DFT results

formula, space group, system, method, remark, ΔE_sub [eV]
HfZr2Ga2, P4/mbm, "Al substituting for Ga, 1 in 12", DFT (PBEsol), -, 0.5
chalcopyrite CdGeAs₂, "I-42d, tetragonal", "molybdenum-for-cadmium substitution, 1/8 substitution", DFT (r2SCAN), -, 2.1
W₂Zr₂C₃, "R-3m, rhombohedral", "iron-for-tungsten substitution, 1/8 substitution", PET-OMat-S (machine-learned potential), -, 0.6
Y4CuSn8, Pmm2, "Lu substituting for Y (site 2 of 4), 1 in 8", PET-OMAD-S (machine-learned potential), -, 0.4
orthorhombic perovskite HfSrO₃, "Pnma, orthorhombic", "barium-for-strontium substitution, 1/8 substitution", AM05, doubtful: it includes the strain energy of another functional's geometry, 0.2
MgGd3O, R-3m, "Zn substituting for Mg, 1 in 6", DFT (r2SCAN), -, -0.3
In₄S₃Se₂Te, "Cm, monoclinic", "arsenic-for-selenium substitution (site 1 of 2), 1/6 substitution", MS1, doubtful: it includes the strain energy of another functional's geometry, 1.7
D022 Pd₃Nb, -, "chromium-for-palladium substitution (site 2 of 2), 1/27 substitution", DFT (PBEsol), -, 1.5
Zn₄RuSc₂, "P4/nmm, tetragonal", "cadmium-for-zinc substitution, 1/16 substitution", hybrid DFT (HSE06), -, 0.5
AlB2-type ScB₂, "P6/mmm, hexagonal", "gallium-for-boron substitution, 1/16 substitution", SOGGA11, -, 2.3
Al₄In₄As₅Sb₃, "Cm, monoclinic", "sulfur-for-arsenic substitution (site 3 of 5), 1/10 substitution", DFT (PBEsol), doubtful: it relaxed to a cell whose proportions differ from the given one's by over 8%, -0.3
SnCo₂Mn, "Fm-3m, cubic", "germanium-for-cobalt substitution, 1/16 substitution", SevenNet-l3i5 (machine-learned potential), -, 1.9
Hf3Ta2S3Se7, P3m1, "As substituting for S (site 2 of 3), 1 in 9", optB88-vdW, doubtful: it includes the strain energy of another functional's geometry, 2.7
Sn₅Ge₈C, "Cm, monoclinic", "silicon-for-tin substitution (site 5 of 5), 1/15 substitution", PET-OMAD-S (machine-learned potential), -, -0.2
Pd₂NpSi₂, "I4/mmm, tetragonal", "germanium-for-silicon substitution, 1/10 substitution", DFT (r2SCAN), not the ground state; doubtful: it includes the strain energy of another functional's geometry, 0.3
Ba3Pt7Ga2, C2/m, "Au substituting for Pt (6-fold site), 1 in 21", hybrid DFT (HSE06), doubtful: it includes the strain energy of another functional's geometry, 0.4